crystal & case & functional & remark & average first-shell distance around thallium [angstrom] & shortest bond length around Tl [angstrom] & maximum nearest-neighbour distance of Tl [angstrom] & off-centre displacement of thallium [angstrom] & total magnetization per dopant atom [μB] & mean undoped-host bond length at the substitution site [angstrom] \\
\hline
P63mc 4H-SiC with 1.56% substitution of Si by Tl (7.6×10²⁰ cm⁻³) & periodic array of neutral dopants, site beside 4 C (hexagonal), at the undoped r2SCAN lattice, site symmetry 3m & r2SCAN meta-GGA & not checked against measurements; another form is close in energy, and other methods may prefer it & 2.168 & 2.149 & 2.175 & 0.02 & 0.84 & 1.888 \\